Calculated properties

We ran HSE06 hybrid DFT on the lithium–silicon complex (Li<sub>Al</sub>–Si<sub>Al</sub>) in AlN (charge 0, spin 1/2, about C1 symmetry, nucleus: N with 4 Al at 1.89 to 1.91 Å, 2.89 Å from the atom with the most spin) and found that its ¹⁴N principal hyperfine coupling constant (smallest in magnitude) is 0.98 MHz, its principal component of A(¹⁴N) with the second-largest magnitude is 1.02 MHz, its A(¹⁴N) principal value (largest in magnitude) is 8.31 MHz and its core contribution to A<sub>iso</sub>(¹⁴N) is -2.26 MHz.
We ran HSE06 hybrid DFT on the carbon–silicon complex (C<sub>N</sub>–Si<sub>B</sub>) in h-BN (at the measured lattice, charge +1, spin 1/2, about Cs symmetry, nucleus: N with 3 B at 1.44 to 1.46 Å, 2.57 Å from the atom with the most spin, mean of 2 alike) and found that its ¹⁴N principal hyperfine coupling constant (smallest in magnitude) is -0.08 MHz, its principal component of A(¹⁴N) with the second-largest magnitude is -0.60 MHz, its A(¹⁴N) principal value (largest in magnitude) is 3.24 MHz and its core contribution to A<sub>iso</sub>(¹⁴N) is -1.23 MHz.
We ran HSE06 hybrid DFT on the indium–manganese complex (In<sub>Ga</sub>–Mn<sub>Ga</sub>) in GaN (charge +2, spin 1, about C1 symmetry, nucleus: N with 1 Mn at 1.82 Å and 3 Ga at 2.04 Å, 1.82 Å from the atom with the most spin, mean of 2 alike) and found that its ¹⁴N principal hyperfine coupling constant (smallest in magnitude) is -0.60 MHz, its principal component of A(¹⁴N) with the second-largest magnitude is -0.97 MHz, its A(¹⁴N) principal value (largest in magnitude) is -8.28 MHz and its core contribution to A<sub>iso</sub>(¹⁴N) is 2.18 MHz.
When N on O's site next to W on In's site in InGaZnO4 (space group P2/m) (Ga and Zn ordered in rows, charge +1, spin 1/2, on the In site with 6 O at a mean 2.19 Å and the O site with 1 Ga and 3 In at a mean 2.15 Å, about Cs symmetry, nucleus: N with 1 W at 1.80 Å, 1 Ga at 2.04 Å and 2 In at 2.37 Å, part of the defect, 1.8 Å from the atom with the most spin) is calculated with HSE06 hybrid DFT (remark: sensitive to the k-mesh), the ¹⁴N principal hyperfine coupling constant (smallest in magnitude) is -0.57 MHz, the principal component of A(¹⁴N) with the second-largest magnitude is -4.73 MHz, the A(¹⁴N) principal value (largest in magnitude) is -5.00 MHz and the core contribution to A<sub>iso</sub>(¹⁴N) is 3.00 MHz.